compound & system & functional & remark & Bader charge on Hf in the ground state [e] & net Bader charge of the core-ionized hafnium atom, core-hole charge included [e] \\
\hline
hydroxylated monoclinic HfO2(-111), with 2.3 terminal OH and 2.3 bridging OH per nm² & surface Hf atom (bonded to 6 O, and to F of the adsorbate; 1.5 Å below the adsorbate-free surface's top heavy atom) beside reacted SF4 (split into F3S (on O) and F (on Hf)), coverage 0.76 per nm² & r2SCAN on r2SCAN+rVV10 geometries & other products may be lower & 2.69 & 2.85 \\